First-principles data

ZnAlSbTe in R3m by r2SCAN+rVV10 → heat of formation -0.38 eV atom⁻¹
orthorhombic BeIn2O4 in Pnma by DFT-r2SCAN → crystallographic density Dx 6.33 g/cm³, formation energy with respect to competing phases 34 meV/atom, E_coh 4.99 eV atom⁻¹
Cd2BeTe2I2 in C2 by r2SCAN+rVV10 → total magnetic moment per atom 0.00 μ_B/atom
hexagonal RbNa2CaPd6B2 in P6/mmm by DFT-r2SCAN → bulk modulus 65 GPa
(0001)-oriented trigonal Na3Ti14N18 surface in P-31m by DFT-r2SCAN → specific surface energy 0.71 J/m^2
tetragonal MgNi2H3 in I4/mmm by DFT-r2SCAN → heat of formation -0.19 eV atom⁻¹
cubic ScTiC in F-43m by DFT-PBEsol → rigidity modulus 66 GPa, Young's modulus of elasticity 165 GPa
orthorhombic Fe3B by DFT-r2SCAN → elongation of the Wulff shape 1.02, equilibrium crystal shape (ECS) flatness 1.02, area-weighted mean surface energy from the Wulff construction 2.68 J/m^2, formation energy of a 5 nm nanoparticle 0.046 eV atom⁻¹, ECS sphericity 0.97
monoclinic Si39C41 in C2 by DFT-r2SCAN → volume per atom 10.2 Å^3/atom
monoclinic Mn2Si2O5(TeO3) in Cm by r2SCAN+U → rigidity modulus 28 GPa, Young's modulus of elasticity 70 GPa
orthorhombic SrScAlO4 in Pnma by DFT-HSE06 (remark: without LO-TO splitting) → highest optical phonon frequency at Γ 733 1/cm
cubic Li2MgCl4 in Fd-3m by r2SCAN+rVV10 → calculated bandgap 6.18 eV
MgHg2Te3 in P3m1 by evGW0 → calculated bandgap 0.62 eV
(0001)-oriented rhombohedral Na2Th8(CN2)5N8 surface in R-3m by G0W0 from r2SCAN, with the vacuum from r2SCAN → G0W0 ionization potential of the most stable surface 2.62 eV, G0W0 electron affinity -0.43 eV
(112)-oriented orthorhombic FeRuPtGe surface in Pmn2_1 by DFT-r2SCAN → specific surface energy 1.43 J/m^2
rhombohedral MgNiScTaO6 in R3 by HSE06, on the structure from r2SCAN+U → ε∞ 4.10